First-principles data

| Formula | Symmetry | System | Functional | Density of states within about 0.2 eV of the Fermi level [states/eV per atom] | Spin polarisation near the Fermi level [%] | Largest spin moment on one atom [μB] |
|---|---|---|---|---|---|---|
| RuRh4Ni5 | P3m1, trigonal | +2.25% biaxial strain parallel to (0001) | LDA | 1.819 | -27.76 | 0.705 |